Crystal  Symmetry  Method  Electron density of states mass [m_e]  Effective density of conduction states at 300 K [per cm³]  Distance to the next conduction band [eV]  Hole mass [m_e]  Hole density of states mass [m_e]  Effective density of valence states at 300 K [per cm³]
SrGeO$_{4}$H$_{2}$  I$\bar{4}$2d  DFT (r2SCAN)  0.43  7.1e+18  2.37  6.1  12  1.1e+21